{"compound": "CsLiI2", "space_group": "P4/nmm", "system": "+3% uniaxial strain along [001], other dimensions held", "method": "GGA-PBEsol", "remark": "without LO-TO splitting", "highest Γ-point phonon frequency [cm-1]": 313}
{"compound": "Cd3Hg2Zn3S8 (cadmium mercury zinc sulfide)", "space_group": "P3m1", "system": "under 4.5 GPa", "method": "PET-MAD-S 1.6+D3(BJ) (machine-learned potential)", "remark": "without LO-TO splitting", "highest Γ-point phonon frequency [cm-1]": 369}
{"compound": "MnPt2Ni2 intermetallic", "space_group": "C2/m", "method": "r²SCAN", "remark": "not the ground state; without LO-TO splitting", "highest Γ-point phonon frequency [cm-1]": 243}
{"compound": "HfZr2TiN4 (hafnium zirconium titanium nitride)", "space_group": "P-6m2", "method": "GGA-PBEsol", "remark": "without LO-TO splitting", "highest Γ-point phonon frequency [cm-1]": 666}
{"compound": "Zn4S3Te", "space_group": "Amm2", "method": "PET-MAD-S 1.6 (machine-learned potential)", "remark": "without LO-TO splitting", "highest Γ-point phonon frequency [cm-1]": 303}
{"compound": "Au2InGaS4 (gold indium gallium sulfide)", "space_group": "I-4", "method": "r²SCAN", "remark": "without LO-TO splitting", "highest Γ-point phonon frequency [cm-1]": 336}
{"compound": "Hg3Zn3Se4Te2", "space_group": "Cm", "system": "under 1.5 GPa", "method": "Stillinger-Weber (force field)", "remark": "without LO-TO splitting", "highest Γ-point phonon frequency [cm-1]": 307}
{"compound": "Cu2HgSnTe4", "space_group": "I-42m", "method": "r²SCAN", "remark": "without LO-TO splitting", "highest Γ-point phonon frequency [cm-1]": 186}
{"compound": "Cs2Pd2PtSe4 (cesium palladium platinum selenide)", "space_group": "Fmmm", "system": "+0.75% biaxial strain parallel to (010)", "method": "r²SCAN", "remark": "without LO-TO splitting", "highest Γ-point phonon frequency [cm-1]": 237}
{"compound": "V2WMo intermetallic", "space_group": "Fm-3m", "system": "under 3 GPa", "method": "LDA", "remark": "without LO-TO splitting", "highest Γ-point phonon frequency [cm-1]": 304}
{"compound": "SrCuAsF", "space_group": "P4/nmm", "method": "vdW-DF2", "remark": "without LO-TO splitting", "highest Γ-point phonon frequency [cm-1]": 274}
{"compound": "Pb2CdS3 (lead cadmium sulfide)", "space_group": "Immm", "system": "+4.5% biaxial strain parallel to (001)", "method": "HSE", "remark": "without LO-TO splitting", "highest Γ-point phonon frequency [cm-1]": 226}
{"compound": "ScFeO3 (scandium iron oxide)", "space_group": "R-3c", "method": "GGA-PBEsol", "remark": "doubtful; without LO-TO splitting", "highest Γ-point phonon frequency [cm-1]": 667}
{"compound": "Ga3NPSb", "space_group": "P3m1", "system": "under 6 GPa", "method": "HSE", "remark": "without LO-TO splitting", "highest Γ-point phonon frequency [cm-1]": 615}
{"compound": "Rb2Te (rubidium telluride)", "space_group": "P4/nmm", "method": "r²SCAN", "remark": "without LO-TO splitting", "highest Γ-point phonon frequency [cm-1]": 104}
{"compound": "In5GaSe3S3", "space_group": "P3m1", "method": "rVV10", "remark": "without LO-TO splitting", "highest Γ-point phonon frequency [cm-1]": 267}
{"compound": "BaIrNiGa intermetallic", "space_group": "R3m", "method": "HSE", "remark": "without LO-TO splitting", "highest Γ-point phonon frequency [cm-1]": 234}
{"compound": "In5P3As2", "space_group": "Imm2", "method": "GFN1-xTB (tight binding)", "remark": "without LO-TO splitting", "highest Γ-point phonon frequency [cm-1]": 345}
{"compound": "MgCaO2", "space_group": "Pmmn", "method": "GGA-PBEsol", "remark": "without LO-TO splitting", "highest Γ-point phonon frequency [cm-1]": 530}
{"compound": "NiPt", "space_group": "R-3m", "method": "r²SCAN", "remark": "without LO-TO splitting", "highest Γ-point phonon frequency [cm-1]": 274}
{"compound": "NaFePb2O6 (sodium iron lead oxide)", "space_group": "R3", "method": "MACE-MPA-0 (machine-learned potential)", "remark": "without LO-TO splitting", "highest Γ-point phonon frequency [cm-1]": 562}
{"compound": "ZnSiO3 ilmenite", "system": "-2.25% [1-100] uniaxial strain, lateral dimensions fixed", "method": "MACE-MPA-0 (machine-learned potential)", "remark": "without LO-TO splitting", "highest Γ-point phonon frequency [cm-1]": 772}
{"compound": "NaGdSe2 (sodium gadolinium selenide)", "space_group": "R-3m", "system": "-2.4% biaxial strain parallel to (0001)", "method": "HSE", "remark": "without LO-TO splitting", "highest Γ-point phonon frequency [cm-1]": 195}
{"compound": "KLa2FeO6 (potassium lanthanum iron oxide)", "space_group": "R-3", "method": "GGA-PBEsol", "remark": "without LO-TO splitting", "highest Γ-point phonon frequency [cm-1]": 651}
{"compound": "BaY2O4 (barium yttrium oxide)", "space_group": "Fd-3m", "system": "+2.25% biaxial strain parallel to (110)", "method": "r²SCAN", "remark": "without LO-TO splitting", "highest Γ-point phonon frequency [cm-1]": 550}
{"compound": "PbSnS2", "space_group": "R-3m", "method": "r²SCAN", "remark": "without LO-TO splitting", "highest Γ-point phonon frequency [cm-1]": 229}
{"compound": "GeSiC", "space_group": "Imm2", "method": "GFN1-xTB (tight binding)", "remark": "without LO-TO splitting", "highest Γ-point phonon frequency [cm-1]": 565}
{"compound": "W3S8O", "space_group": "Cmmm", "system": "at 6 GPa", "method": "MACE-MPA-0 (machine-learned potential)", "remark": "without LO-TO splitting", "highest Γ-point phonon frequency [cm-1]": 512}
{"compound": "Cd3Zn3S2Se4", "space_group": "P3m1", "system": "-0.8% uniaxial strain parallel to [1-100]", "method": "PET-OMat-S (machine-learned potential)", "remark": "without LO-TO splitting", "highest Γ-point phonon frequency [cm-1]": 300}
{"compound": "CsBC", "space_group": "P63/mmc", "method": "GGA-PBEsol", "remark": "without LO-TO splitting", "highest Γ-point phonon frequency [cm-1]": 741}
{"compound": "Ag2HgGeTe4", "space_group": "I-42m", "system": "in the Ag2HgSnTe4 lattice", "method": "GGA-PBEsol", "remark": "without LO-TO splitting", "highest Γ-point phonon frequency [cm-1]": 201}
{"compound": "CaNi3Al2 intermetallic", "space_group": "P6/mmm", "method": "GGA-PBEsol", "remark": "without LO-TO splitting", "highest Γ-point phonon frequency [cm-1]": 395}